Simulation summary

Q: What does DFT-HSE06 give for Al substituting for Ga, with H added, near the a-SiO2/a-InGaZnO4 interface (0.3 Å into the amorphous InGaZnO4 from interface 1) (remark: one site in one model; not checked against measurements)?
A: The passivation reaction energy (negative if exothermic) exchanging atoms with H2 molecules (Fermi level at mid-gap of amorphous InGaZnO4) is -2.10 eV.

Task: estimate the DFT-r2SCAN result for a Si dangling bond (backed by three Si, a model of the Pb1 centre) with added H near the interface of Si(001) with a nitrided SiO2 layer (0.6 Å into the Si from interface 2) (remark: one site in one model; a lower structure may be missing; the same calculation in HSE06 missed its lab check).
Answer: passivation reaction energy (negative if exothermic) exchanging atoms with H2 molecules (Fermi level at mid-gap of Si) -1.18 eV

Q: What does DFT-r2SCAN give for Al substituting for Ga, with H added, near the a-Al2O3/a-InGaZnO4 interface (6.3 Å into the amorphous InGaZnO4 from interface 1) (remark: one site in one model; includes a wider rearrangement of the stack; not checked against measurements)?
A: The passivation reaction energy (negative if exothermic) exchanging atoms with H2 molecules (Fermi level at mid-gap of amorphous InGaZnO4) is -1.76 eV.

Q: What does DFT-HSE06 give for V_O with added H near the a-Al2O3/a-InGaZn4O7 interface (0.7 Å into the amorphous Al2O3 from interface 1) (remark: one site in one model; includes a wider rearrangement of the stack; a lower structure may be missing; the passivant doesn't stay bonded at the defect; its depth differs with its charge; not checked against measurements)?
A: The passivation reaction energy (negative if exothermic) exchanging atoms with H2 molecules (Fermi level at mid-gap of amorphous InGaZn4O7) is -2.06 eV.

Task: estimate the DFT-HSE06 result for an extra H atom at the dangling bond of a C atom bound to three Si atoms in the vicinity of the SiO2/4H-SiC(11-20) interface (0.9 Å into the 4H-SiC from interface 2) (remark: one site in one model; a lower structure may be missing; this method missed its lab check).
Answer: passivation reaction energy (negative if exothermic) exchanging atoms with H2 molecules (Fermi level at mid-gap of 4H-SiC) -2.05 eV

Q: What does DFT-r2SCAN give for Al substituting for In, with H added, near the a-HfO2/a-In2O3 interface (6.7 Å into the amorphous In2O3 from interface 1) (remark: one site in one model; not checked against measurements)?
A: The passivation reaction energy (negative if exothermic) exchanging atoms with H2 molecules (Fermi level at mid-gap of amorphous In2O3) is -1.87 eV.

Task: estimate the DFT-r2SCAN result for defect complex V_O + 2 H near the heterointerface of an amorphous HfO2 film on amorphous InGa3Zn2O8 (1.0 Å into the amorphous HfO2 from interface 1) (remark: one site in one model; includes a wider rearrangement of the stack; a lower structure may be missing; the passivant doesn't stay bonded at the defect; not checked against measurements).
Answer: passivation reaction energy (negative if exothermic) exchanging atoms with H2 molecules (Fermi level at mid-gap of amorphous InGa3Zn2O8) -2.49 eV